Calculated properties

Within DFT (PBEsol), BaSr3Sn2Te6 in P1, triclinic is found to have an E_mix (ref. Ba2SnTe3 and Sr2SnTe3, both C2/c) of 5.037 meV/atom and a reciprocal of the direction-averaged inverse hole effective mass of 0.672 m_0.